Relaxed structures from a DFT study of a free-standing 0.7 nm thick (01-11) film of Ta2N (P-3m1); 9 atomic layers, both faces Ta-terminated and cut 0.18 Å above the next N layer

They can include metastable forms, forms that only their symmetry keeps from distorting, and reference structures, such as a clean host or a free molecule. Many lattices were held, and may come from another functional.

A film (3 N and 6 Ta atoms), relaxed in PBEsol:
9
Lattice="3.0754 0 0 1.5377 5.5731 0 0 0 20" pbc="T T F"
N 3.075 4.145 7.544
Ta 1.538 2.67 7.677
Ta 3.075 0.035 7.898
Ta 3.075 4.062 9.866
N 0 0 10
Ta 1.538 1.511 10.134
Ta 1.538 5.538 12.102
Ta 3.075 2.903 12.323
N 1.538 1.428 12.456

A film (3 N and 6 Ta atoms), relaxed in r2SCAN:
9
Lattice="3.0754 0 0 1.5377 5.5731 0 0 0 20" pbc="T T F"
N 3.075 4.147 7.533
Ta 1.538 2.657 7.654
Ta 3.075 0.053 7.879
Ta 3.075 4.047 9.872
N 0 0 10
Ta 1.538 1.526 10.128
Ta 1.538 5.52 12.121
Ta 3.075 2.916 12.346
N 1.538 1.426 12.467
